Simulation summary

Pd15AlSn4 (P4/mmm) | DFT-r2SCAN | mean Bader effective charge QB of Pd -0.35 e | mean Bader effective charge QB of Al 1.71 e | mean Bader effective charge QB of Sn 0.87 e
Cl6InNpPb (P-31c, No. 163) | r2SCAN+U | electron occupation of the 6d subshell per neptunium atom 1.6 | electron occupation of the 5f subshell per neptunium atom 4.2 | mean energy of the filled neptunium 5f states measured from the valence band edge -0.36 eV | electron occupation of the 3p subshell per chlorine atom 5.4 | mean energy of the filled chlorine 3p states measured from the valence band edge -3.26 eV
ScTe5Y4 (I4/m, No. 87) | r2SCAN+rVV10 | ρλ along the worst axis 16.2 ×10⁻¹⁶ Ω m²
Sr2BrCl3 (Amm2) | r2SCAN+rVV10 | ΔE_hull 94 meV/atom | cohesive energy of the solid 4.28 eV/atom | crystallographic density Dx 2.92 g cm⁻³